formula & space group & system & method & remark & result \\
\hline
monoclinic Ir$_2$Co$_3$Ni & C2/m & - & PBE & - & density of states within about 0.2 eV of the Fermi energy 1.302 states/eV per atom; spin polarization around the Fermi energy -15.10 %; largest local magnetic moment (spin contribution) 1.595 μB \\
zeta′-Ag$_2$Ga & - & - & PBE & doubtful & density of states within about 0.2 eV of the Fermi energy 0.296 states/eV per atom \\
cubic CuSe & F$\bar{4}$3m & on the lattice of CuS & WC & - & density of states within about 0.2 eV of the Fermi energy 0.623 states/eV per atom; mean carrier speed at the Fermi energy 6.567 10⁵ m/s \\
tetragonal Ni$_8$CN & P4/mmm & spins alternating (100) planes & PBE & - & density of states within about 0.2 eV of the Fermi energy 1.557 states/eV per atom; largest local magnetic moment (spin contribution) 0.664 μB; E − E(FM start) 0.00 meV per Ni atom \\
rhombohedral Sr$_2$N & R$\bar{3}$m & - & WC & - & density of states within about 0.2 eV of the Fermi energy 0.322 states/eV per atom; mean carrier speed at the Fermi energy 4.645 10⁵ m/s \\
cubic Li$_2$AuGa & F$\bar{4}$3m & at 10 GPa & LDA & - & density of states within about 0.2 eV of the Fermi energy 0.262 states/eV per atom; mean carrier speed at the Fermi energy 11.22 10⁵ m/s \\
orthorhombic SnMoO$_5$ & Amm2 & at 5 GPa & r2SCAN+D3(BJ) & doubtful & density of states within about 0.2 eV of the Fermi energy 0.115 states/eV per atom \\
HgIn & R-3m & +1.2% biaxial strain in the (0001) plane & PBEsol & - & density of states within about 0.2 eV of the Fermi energy 0.415 states/eV per atom; mean carrier speed at the Fermi energy 12.79 10⁵ m/s; average in-plane normal stress (+ tensile, − compressive) 0.673 GPa \\
BC8 Sn & - & - & PBEsol & doubtful & density of states within about 0.2 eV of the Fermi energy 0.327 states/eV per atom \\
YSe & Fm-3m & on the lattice of YS & PBEsol & - & density of states within about 0.2 eV of the Fermi energy 0.417 states/eV per atom; mean carrier speed at the Fermi energy 9.742 10⁵ m/s \\
cubic TiPd$_2$Zn & Fm$\bar{3}$m & - & optB88-vdW & - & density of states within about 0.2 eV of the Fermi energy 0.787 states/eV per atom; mean carrier speed at the Fermi energy 3.612 10⁵ m/s \\
cubic InAlO$_3$ & Pm$\bar{3}$m & on the lattice of LaAlO3 & optB86b-vdW & - & density of states within about 0.2 eV of the Fermi energy 0.319 states/eV per atom \\
rhombohedral CdVN$_2$ & R$\bar{3}$m & on the lattice of MnVN2 & r2SCAN & doubtful & density of states within about 0.2 eV of the Fermi energy 0.170 states/eV per atom; spin polarization around the Fermi energy 99.98 % \\
orthorhombic TaNBr & Cmmm & at 8 GPa & PBEsol & - & density of states within about 0.2 eV of the Fermi energy 0.383 states/eV per atom \\
hexagonal CoAg & P$\bar{6}$m2 & - & PBE & - & density of states within about 0.2 eV of the Fermi energy 0.980 states/eV per atom; mean carrier speed at the Fermi energy 3.430 10⁵ m/s; spin polarization around the Fermi energy -69.84 %; largest local magnetic moment (spin contribution) 1.818 μB \\
orthorhombic Mn$_5$NiSnGe & Amm2 & - & PBE & - & density of states within about 0.2 eV of the Fermi energy 0.847 states/eV per atom; spin polarization around the Fermi energy 7.98 %; largest local magnetic moment (spin contribution) 2.039 μB \\